According to DFT (PBEsol), Sc<sub>2</sub>Zr<sub>10</sub>Ga<sub>4</sub>C<sub>7</sub>Br [R-3m] has a calculated density of 6.28 g cm⁻³, a formation energy ΔE<sub>cp</sub> relative to the most competing phases of 23 meV atom⁻¹ and a total density of states (TDOS) at E<sub>F</sub> of 0.32 per eV per atom.
At the r2SCAN meta-GGA level, the (110) surface of PaIr3 [Pm-3m] shows a work function of 4.00 eV.